DFT results

1. ZrTe (P-6m2), Sc substituting for Zr, 1 in 18: DFT (r2SCAN) density of states within about 0.4 eV of the Fermi level 0.297 states/eV per atom
2. RuPtAl2 (P4/mmm): DFT-PBEsol density of states within about 0.4 eV of the Fermi level 0.195 states/eV per atom
3. Nb6C5N (P-31m), neutral V_C center (site 1 of 3), supercell of 36 atoms: optB88-vdW density of states within about 0.4 eV of the Fermi level 0.447 states/eV per atom
4. ThCr2Si2-type Co2NpSi2: MVS (remark: not the ground state) density of states within about 0.4 eV of the Fermi level 0.793 states/eV per atom, spin polarisation near the Fermi level 26.42 %, largest spin moment on one atom 3.325 μB
5. IrV6Ge (Pm-3), Al_Ge center, sublattice concentration 1/4: optB88-vdW density of states within about 0.4 eV of the Fermi level 1.053 states/eV per atom
6. AlZrSr2O6 (Fm-3m), neutral Zr_Sr center, supercell of 30 atoms: DFT (r2SCAN) density of states within about 0.4 eV of the Fermi level 0.391 states/eV per atom
7. In2Sc3Te6 (C2/m): r2SCAN+rVV10+SOC density of states within about 0.4 eV of the Fermi level 0.257 states/eV per atom
8. Al2Pd7Sr3 (C2/m), neutral V_Sr center (16-fold site), supercell of 36 atoms: DFT-PBEsol density of states within about 0.4 eV of the Fermi level 0.377 states/eV per atom
9. Mo10B5C (F222), two solute atoms far from each other: DFT (LDA) density of states within about 0.4 eV of the Fermi level 0.550 states/eV per atom
10. BiIn2Mg (P4/mmm), neutral Bi_In center, supercell of 32 atoms: DFT-PBEsol density of states within about 0.4 eV of the Fermi level 0.435 states/eV per atom
11. InY3Mg2 (P-3m1), Cd_In center, 25% Cd doping: hybrid DFT (HSE06) density of states within about 0.4 eV of the Fermi level 0.654 states/eV per atom
12. Ta2WCN2 (P1): DFT-PBEsol (remark: doubtful: it relaxed to a cell whose proportions differ from the given one's by over 8%) density of states within about 0.4 eV of the Fermi level 0.154 states/eV per atom